Simulation summary

Mg4AgAu (space group C2/m) by r2SCAN meta-GGA -> electric field gradient (EFG) V_zz at gold nuclei -5.84 ×10²¹ V/m², η_Q(Au) 0.90, absolute value of the nuclear quadrupole coupling constant of gold 77.2 MHz, maximum gold nuclear quadrupole resonance (NQR) frequency 43.5 MHz
Mo2RhIr (space group Pmm2) by r2SCAN meta-GGA -> electric field gradient (EFG) V_zz at iridium nuclei -3.56 ×10²¹ V/m², η_Q(Ir) 0.66, absolute value of the nuclear quadrupole coupling constant of iridium 70.2 MHz, maximum iridium nuclear quadrupole resonance (NQR) frequency 37.6 MHz
Ba3Pt2Sn7 (space group Cmmm) by r2SCAN meta-GGA -> electric field gradient (EFG) V_zz at platinum nuclei -4.33 ×10²¹ V/m², η_Q(Pt) 0.53
YbAu3Al7 (space group R-3c) by r2SCAN meta-GGA -> electric field gradient (EFG) V_zz at gold nuclei -9.11 ×10²¹ V/m², η_Q(Au) 0.20, absolute value of the nuclear quadrupole coupling constant of gold 121 MHz, maximum gold nuclear quadrupole resonance (NQR) frequency 60.7 MHz
SrIrPdGaSn (space group P4/nmm) by r2SCAN meta-GGA -> electric field gradient (EFG) V_zz at iridium nuclei -5.66 ×10²¹ V/m², η_Q(Ir) 0.00
L12 PdAu3 by r2SCAN meta-GGA -> electric field gradient (EFG) V_zz at gold nuclei 3.10 ×10²¹ V/m², η_Q(Au) 0.00, absolute value of the nuclear quadrupole coupling constant of gold 41.1 MHz, maximum gold nuclear quadrupole resonance (NQR) frequency 20.5 MHz
K3NaIrO6 (space group R-3c) by r2SCAN meta-GGA -> electric field gradient (EFG) V_zz at iridium nuclei -33.3 ×10²¹ V/m², η_Q(Ir) 0.07, absolute value of the nuclear quadrupole coupling constant of iridium 658 MHz, maximum iridium nuclear quadrupole resonance (NQR) frequency 329 MHz
YAuZn4 (space group P-6m2) by r2SCAN meta-GGA -> electric field gradient (EFG) V_zz at gold nuclei -14.4 ×10²¹ V/m², η_Q(Au) 0.00, absolute value of the nuclear quadrupole coupling constant of gold 190 MHz, maximum gold nuclear quadrupole resonance (NQR) frequency 95.2 MHz
Mg3Pt2In (space group Fd-3m) by r2SCAN meta-GGA -> electric field gradient (EFG) V_zz at platinum nuclei -5.68 ×10²¹ V/m², η_Q(Pt) 0.00
SmAu2Si2 (space group I4/mmm) by r2SCAN meta-GGA -> electric field gradient (EFG) V_zz at gold nuclei -11.9 ×10²¹ V/m², η_Q(Au) 0.00, absolute value of the nuclear quadrupole coupling constant of gold 158 MHz, maximum gold nuclear quadrupole resonance (NQR) frequency 79.0 MHz, electric field gradient (EFG) V_zz at silicon nuclei 0.28 ×10²¹ V/m²
Sr6NiRh (space group C2/m) by r²SCAN+rVV10 -> electric field gradient (EFG) V_zz at nickel nuclei 0.24 ×10²¹ V/m², η_Q(Ni) 0.62, absolute value of the nuclear quadrupole coupling constant of nickel 0.955 MHz, maximum nickel nuclear quadrupole resonance (NQR) frequency 0.507 MHz, electric field gradient (EFG) V_zz at rhodium nuclei 0.23 ×10²¹ V/m², η_Q(Rh) 0.49
Hg2NpO4 (space group P-1) by r²SCAN+rVV10 -> electric field gradient (EFG) V_zz at mercury nuclei -51.0 ×10²¹ V/m², η_Q(Hg) 0.22, absolute value of the nuclear quadrupole coupling constant of mercury 477 MHz, maximum mercury nuclear quadrupole resonance (NQR) frequency 240 MHz